Computed values

- ordered Ga0.25Al0.75P (space group P-43m), Ge incorporated on the P sublattice, atomically ordered alloy: DD-RSH-CAM (remark: this method missed its lab check on levels) zero-phonon transition energy for electron capture by the q = 0 defect 1.62 eV, relaxation energy E_rel (electron capture, initial charge 0) 0.35 eV, average phonon energy for electron capture in charge state 0 40 meV, lower limit of the Huang-Rhys parameter for electron capture at q = 0 8.7, classical barrier height E_b for radiationless electron capture at defect charge 0 1.17 eV, emission maximum assuming radiative electron capture by a center of charge 0 1.27 eV
- CaF2 (space group Fm-3m), interstitial Pd: DD-RSH-CAM (remark: a lower state may be missing; this method missed its lab check on levels) zero-phonon transition energy for electron capture by the q = +2 defect 7.29 eV, relaxation energy E_rel (electron capture, initial charge +2) 2.37 eV, average phonon energy for electron capture in charge state +2 54 meV, lower limit of the Huang-Rhys parameter for electron capture at q = +2 43.8, classical barrier height E_b for radiationless electron capture at defect charge +2 2.56 eV, emission maximum assuming radiative electron capture by a center of charge +2 4.92 eV
- macedonite (O3PbTi), Sc incorporated on the Pb sublattice: DFT-HSE06 (remark: this method missed its lab check on levels) E_ZPL (hole capture, initial charge 0) 2.94 eV, relaxation energy E_rel (hole capture, initial charge 0) 0.96 eV, average phonon energy for hole capture in charge state 0 78 meV, lower bound on the HR factor for hole capture at charge 0 12.4, classical nonradiative hole-trapping barrier (defect charge 0 before capture) 1.02 eV, vertical emission energy for radiative hole capture by the 0 state 1.98 eV
- ordered Ga0.75Al0.25P (space group P-43m), Ti incorporated on the Ga sublattice, atomically ordered alloy: DD-RSH-CAM (remark: this method missed its lab check on levels) E_ZPL (hole capture, initial charge -1) 1.75 eV, relaxation energy E_rel (hole capture, initial charge -1) 0.14 eV, average phonon energy for hole capture in charge state -1 40 meV, lower bound on the HR factor for hole capture at charge -1 3.4, classical nonradiative hole-trapping barrier (defect charge -1 before capture) 4.78 eV, vertical emission energy for radiative hole capture by the -1 state 1.62 eV
- ordered GeSe0.75S0.25 (space group P-1), Sn incorporated on the S sublattice, atomically ordered alloy: r2SCAN+rVV10 with HSE06 band edges (remark: a lower state may be missing; a charge may not be stable) zero-phonon transition energy for electron capture by the q = 0 defect 0.74 eV, relaxation energy E_rel (electron capture, initial charge 0) 0.24 eV, average phonon energy for electron capture in charge state 0 16 meV, lower limit of the Huang-Rhys parameter for electron capture at q = 0 15.4, classical barrier height E_b for radiationless electron capture at defect charge 0 0.25 eV, PL FWHM (300 K, electron capture, initial charge 0) 0.27 eV
- YAG (Al5O12Y3) (space group Ia-3d), vanadium incorporated on the Al sublattice, Wyckoff 16a site, 6-fold coordinated by O, mean neighbour distance 1.92 Å: DD-RSH-CAM (remark: this method missed its lab check on levels) zero-phonon transition energy for electron capture by the q = +1 defect 4.77 eV, relaxation energy E_rel (electron capture, initial charge +1) 1.20 eV, average phonon energy for electron capture in charge state +1 89 meV, lower limit of the Huang-Rhys parameter for electron capture at q = +1 13.5, classical barrier height E_b for radiationless electron capture at defect charge +1 2.67 eV, emission maximum assuming radiative electron capture by a center of charge +1 3.58 eV
- MgZn7Se8 (space group F-43m), Na on Zn's site, an ordered alloy, on the 24g site with 4 Se neighbours at a mean 2.46 Å: r2SCAN with HSE06 band edges (remark: this method missed its lab check on levels) zero-phonon transition energy for electron capture by the q = 0 defect 2.10 eV, relaxation energy E_rel (electron capture, initial charge 0) 0.55 eV, average phonon energy for electron capture in charge state 0 22 meV, lower limit of the Huang-Rhys parameter for electron capture at q = 0 25.4, classical barrier height E_b for radiationless electron capture at defect charge 0 1.09 eV, PL FWHM (300 K, electron capture, initial charge 0) 0.41 eV